DFT results

PtCu (#123) by DFT (PBEsol) => average band velocity magnitude at EF 4.167 10⁵ m/s, energy relative to the Amm2 phase -193.8 meV/atom
IrAl3 (#166), [1-100] axis strained uniaxially by -0.8% by DFT (LDA) (remark: doubtful) => average band velocity magnitude at EF 6.375 10⁵ m/s
Cu3Au-type NaPb3 by AM05 (remark: doubtful) => average band velocity magnitude at EF 5.961 10⁵ m/s
MgGePBi (#160), [1-100] axis strained uniaxially by -1.6% by DFT (PBE) => average band velocity magnitude at EF 7.706 10⁵ m/s, E_strain 1.977 meV/atom
PdCoO2 delafossite, [11-20] axis strained uniaxially by -1% by DFT (PBEsol) => average band velocity magnitude at EF 4.844 10⁵ m/s, E_strain 0.937 meV/atom, σ_uniaxial (tensile > 0) -2.753 GPa
BiInAsSb (R3m) by r2SCAN+SOC (remark: doubtful) => average band velocity magnitude at EF 9.253 10⁵ m/s
Hg2Cd (#139) by DFT (LDA) (remark: doubtful) => average band velocity magnitude at EF 11.10 10⁵ m/s
Cu3Sn (#187) by DFT (r2SCAN) (remark: doubtful) => average band velocity magnitude at EF 8.321 10⁵ m/s